First-principles data

## K4N2Br3 [C2/c]
r2SCAN+rVV10 results
electron occupation of the 3p subshell per potassium atom: 6.0
centre of gravity of the occupied K 3p states with respect to the top of the valence band: -15.41 eV
electron occupation of the 2p subshell per nitrogen atom: 3.4
centre of gravity of the occupied N 2p states with respect to the top of the valence band: -6.93 eV
electron occupation of the 4p subshell per bromine atom: 5.8
centre of gravity of the occupied Br 4p states with respect to the top of the valence band: -4.31 eV

## BrCl2I2Rb6 [C2/m, #12]
r2SCAN+rVV10 results
electron occupation of the 4p subshell per rubidium atom: 6.0
rubidium 4p band centre (filled states only, Fermi level at zero): -13.24 eV
electron occupation of the 5p subshell per iodine atom: 5.7
iodine 5p band centre (filled states only, Fermi level at zero): -4.29 eV
electron occupation of the 4p subshell per bromine atom: 5.8
bromine 4p band centre (filled states only, Fermi level at zero): -4.88 eV

## InLiO7P2 [P21, #4]
r²SCAN results
electron occupation of the 2p subshell per oxygen atom: 5.0
centre of gravity of the occupied O 2p states with respect to the top of the valence band: -2.59 eV

## IO6PbPd [C2, #5]
r²SCAN results
electron occupation of the 6s subshell per lead atom: 1.9
centre of gravity of the occupied Pb 6s states with respect to the top of the valence band: -6.10 eV
electron occupation of the 6p subshell per lead atom: 0.7
centre of gravity of the occupied Pb 6p states with respect to the top of the valence band: -4.55 eV
electron occupation of the 4d subshell per palladium atom: 8.1
centre of gravity of the occupied Pd 4d states with respect to the top of the valence band: -3.44 eV

## AgO4Te [Pca21, #29]
r²SCAN results
electron occupation of the 4d subshell per silver atom: 9.4
centre of gravity of the occupied Ag 4d states with respect to the top of the valence band: -3.01 eV
electron occupation of the 5s subshell per tellurium atom: 0.7
centre of gravity of the occupied Te 5s states with respect to the top of the valence band: -10.81 eV
electron occupation of the 5p subshell per tellurium atom: 1.3
centre of gravity of the occupied Te 5p states with respect to the top of the valence band: -6.75 eV

## AuH3I3S [Pc, #7]
r2SCAN+rVV10 results
electron occupation of the 5p subshell per iodine atom: 5.3
iodine 5p band centre (filled states only, Fermi level at zero): -2.27 eV

## CaN10Si7 [Pc, #7]
r²SCAN results
electron occupation of the 3p subshell per silicon atom: 1.1
centre of gravity of the occupied Si 3p states with respect to the top of the valence band: -4.95 eV
electron occupation of the 2p subshell per nitrogen atom: 4.6
centre of gravity of the occupied N 2p states with respect to the top of the valence band: -3.48 eV

## F7IrRb3 [Cm, #8]
r²SCAN results
electron occupation of the 4p subshell per rubidium atom: 6.0
centre of gravity of the occupied Rb 4p states with respect to the top of the valence band: -9.40 eV
electron occupation of the 5d subshell per iridium atom: 6.4
centre of gravity of the occupied Ir 5d states with respect to the top of the valence band: -3.23 eV
electron occupation of the 2p subshell per fluorine atom: 5.6
centre of gravity of the occupied F 2p states with respect to the top of the valence band: -4.03 eV

## Au6Ca3Ge4Mg [Imm2, #44]
r²SCAN results
electron occupation of the 5d subshell per gold atom: 9.7
gold 5d band centre (filled states only, Fermi level at zero): -5.06 eV
electron occupation of the 4s subshell per germanium atom: 1.6
germanium 4s band centre (filled states only, Fermi level at zero): -8.92 eV
electron occupation of the 4p subshell per germanium atom: 3.4
germanium 4p band centre (filled states only, Fermi level at zero): -3.42 eV

## Cu6GeMoS8 [P63mc, #186]
r²SCAN results
electron occupation of the 3d subshell per copper atom: 9.7
centre of gravity of the occupied Cu 3d states with respect to the top of the valence band: -2.34 eV
electron occupation of the 4s subshell per germanium atom: 1.3
centre of gravity of the occupied Ge 4s states with respect to the top of the valence band: -10.53 eV
electron occupation of the 4p subshell per germanium atom: 2.1
electron occupation of the 4d subshell per molybdenum atom: 5.2

## KPdCl2F [P4/mmm]
r²SCAN results
electron occupation of the 3p subshell per potassium atom: 6.0
centre of gravity of the occupied K 3p states with respect to the top of the valence band: -12.56 eV
electron occupation of the 4d subshell per palladium atom: 8.5
centre of gravity of the occupied Pd 4d states with respect to the top of the valence band: -2.13 eV
electron occupation of the 3p subshell per chlorine atom: 5.5
centre of gravity of the occupied Cl 3p states with respect to the top of the valence band: -2.91 eV

## Ca2EuV2O8 [R-3m]
r²SCAN results
electron occupation of the 2p subshell per oxygen atom: 4.9
centre of gravity of the occupied O 2p states with respect to the top of the valence band: -5.55 eV

## C2GeTa4 [Cmcm, #63]
r²SCAN results
electron occupation of the 5d subshell per tantalum atom: 3.9
tantalum 5d band centre (filled states only, Fermi level at zero): -3.76 eV
electron occupation of the 4s subshell per germanium atom: 1.3
germanium 4s band centre (filled states only, Fermi level at zero): -10.44 eV
electron occupation of the 4p subshell per germanium atom: 3.0
germanium 4p band centre (filled states only, Fermi level at zero): -4.45 eV

## In3Pd3Zn [R-3m, #166]
r²SCAN results
electron occupation of the 5p subshell per indium atom: 2.2
indium 5p band centre (filled states only, Fermi level at zero): -3.56 eV

## SSnTe2Y4 [Imma, #74]
r2SCAN+rVV10 results
electron occupation of the 4d subshell per yttrium atom: 2.1
yttrium 4d band centre (filled states only, Fermi level at zero): -3.17 eV
electron occupation of the 5s subshell per tin atom: 1.3
tin 5s band centre (filled states only, Fermi level at zero): -7.72 eV
electron occupation of the 5p subshell per tin atom: 3.2
tin 5p band centre (filled states only, Fermi level at zero): -2.00 eV

## GaHZr [Pnma, #62]
r²SCAN results
electron occupation of the 1s subshell per hydrogen atom: 1.0
hydrogen 1s band centre (filled states only, Fermi level at zero): -6.28 eV

## VOF [P21/c]
r2SCAN+U results
electron occupation of the 3d subshell per vanadium atom: 3.0
centre of gravity of the occupied V 3d states with respect to the top of the valence band: -2.15 eV
electron occupation of the 2p subshell per oxygen atom: 5.0
centre of gravity of the occupied O 2p states with respect to the top of the valence band: -4.01 eV
electron occupation of the 2p subshell per fluorine atom: 5.6
centre of gravity of the occupied F 2p states with respect to the top of the valence band: -5.95 eV

## KBiTiO4 [P21/c]
r²SCAN results
electron occupation of the 3d subshell per titanium atom: 2.0
centre of gravity of the occupied Ti 3d states with respect to the top of the valence band: -3.00 eV
electron occupation of the 2p subshell per oxygen atom: 5.0
centre of gravity of the occupied O 2p states with respect to the top of the valence band: -2.29 eV

## Cs3Sr2PaTe6 [C2/m]
r2SCAN+rVV10 results
electron occupation of the 5p subshell per cesium atom: 6.0
centre of gravity of the occupied Cs 5p states with respect to the top of the valence band: -8.15 eV
electron occupation of the 6d subshell per protactinium atom: 2.8
electron occupation of the 5f subshell per protactinium atom: 1.7
centre of gravity of the occupied Pa 5f states with respect to the top of the valence band: -0.49 eV
electron occupation of the 5s subshell per tellurium atom: 1.8

## GePdTm [Imm2, #44]
r²SCAN results
electron occupation of the 5d subshell per thulium atom: 2.0
thulium 5d band centre (filled states only, Fermi level at zero): -2.85 eV
electron occupation of the 4d subshell per palladium atom: 9.2
palladium 4d band centre (filled states only, Fermi level at zero): -3.66 eV
electron occupation of the 4s subshell per germanium atom: 1.3
germanium 4s band centre (filled states only, Fermi level at zero): -9.06 eV

## Ag2AuBa8Ir [P2/m, #10]
r²SCAN results
electron occupation of the 5p subshell per barium atom: 6.0
barium 5p band centre (filled states only, Fermi level at zero): -14.48 eV
electron occupation of the 5d subshell per iridium atom: 8.9
iridium 5d band centre (filled states only, Fermi level at zero): -2.01 eV
electron occupation of the 4d subshell per silver atom: 9.9
silver 4d band centre (filled states only, Fermi level at zero): -5.19 eV

## Cs3Np2Se6Th [C2/m, #12]
r2SCAN+rVV10 results
electron occupation of the 5p subshell per cesium atom: 6.0
cesium 5p band centre (filled states only, Fermi level at zero): -10.56 eV
electron occupation of the 6d subshell per thorium atom: 2.4
electron occupation of the 5f subshell per thorium atom: 0.6
thorium 5f band centre (filled states only, Fermi level at zero): -3.26 eV
electron occupation of the 6d subshell per neptunium atom: 2.0

## AuBaPRh [P4/nmm, #129]
r²SCAN results
electron occupation of the 5p subshell per barium atom: 6.0
barium 5p band centre (filled states only, Fermi level at zero): -14.03 eV
electron occupation of the 4d subshell per rhodium atom: 8.3
rhodium 4d band centre (filled states only, Fermi level at zero): -3.77 eV
electron occupation of the 5d subshell per gold atom: 9.8
gold 5d band centre (filled states only, Fermi level at zero): -4.42 eV

## Cu4Au3Ge [P4/mmm]
r²SCAN results
electron occupation of the 4p subshell per germanium atom: 3.0
germanium 4p band centre (filled states only, Fermi level at zero): -4.45 eV

## NbRu6V5 [Cmmm, #65]
r²SCAN results
electron occupation of the 4d subshell per niobium atom: 4.1
niobium 4d band centre (filled states only, Fermi level at zero): -3.53 eV
electron occupation of the 3d subshell per vanadium atom: 3.7
vanadium 3d band centre (filled states only, Fermi level at zero): -2.63 eV
electron occupation of the 4d subshell per ruthenium atom: 7.3
ruthenium 4d band centre (filled states only, Fermi level at zero): -3.50 eV

## NaLi2YSb2 [P-3m1]
r²SCAN results
electron occupation of the 4d subshell per yttrium atom: 1.9
electron occupation of the 5s subshell per antimony atom: 1.6
centre of gravity of the occupied Sb 5s states with respect to the top of the valence band: -9.35 eV
electron occupation of the 5p subshell per antimony atom: 4.5
centre of gravity of the occupied Sb 5p states with respect to the top of the valence band: -2.48 eV

## AuBaLa [Cmcm, #63]
r²SCAN results
electron occupation of the 5p subshell per barium atom: 6.0
barium 5p band centre (filled states only, Fermi level at zero): -14.18 eV
electron occupation of the 5d subshell per lanthanum atom: 2.5
lanthanum 5d band centre (filled states only, Fermi level at zero): -0.99 eV
electron occupation of the 4f subshell per lanthanum atom: 0.1
lanthanum 4f band centre (filled states only, Fermi level at zero): -1.37 eV

## Y2Co2In3 [C2/m]
r²SCAN results
electron occupation of the 4d subshell per yttrium atom: 2.1
yttrium 4d band centre (filled states only, Fermi level at zero): -2.00 eV
electron occupation of the 3d subshell per cobalt atom: 7.8
cobalt 3d band centre (filled states only, Fermi level at zero): -2.13 eV
electron occupation of the 5s subshell per indium atom: 1.1
indium 5s band centre (filled states only, Fermi level at zero): -6.10 eV

## BNi5Sn [P4/mmm, #123]
r²SCAN results
electron occupation of the 2p subshell per boron atom: 2.9
boron 2p band centre (filled states only, Fermi level at zero): -3.98 eV

## Bi2MnZr6 [P-62m, #189]
r²SCAN results
electron occupation of the 4d subshell per zirconium atom: 3.1
zirconium 4d band centre (filled states only, Fermi level at zero): -1.59 eV
electron occupation of the 3d subshell per manganese atom: 5.7
manganese 3d band centre (filled states only, Fermi level at zero): -2.58 eV
electron occupation of the 6s subshell per bismuth atom: 1.6
bismuth 6s band centre (filled states only, Fermi level at zero): -11.75 eV

## Ga3Rh2RuZr3 [P-62m, #189]
r²SCAN results
electron occupation of the 4s subshell per gallium atom: 1.1
gallium 4s band centre (filled states only, Fermi level at zero): -6.92 eV
electron occupation of the 4p subshell per gallium atom: 2.2
gallium 4p band centre (filled states only, Fermi level at zero): -2.87 eV

## Ru [Fmm2]
r²SCAN results
electron occupation of the 4d subshell per ruthenium atom: 7.1
ruthenium 4d band centre (filled states only, Fermi level at zero): -3.26 eV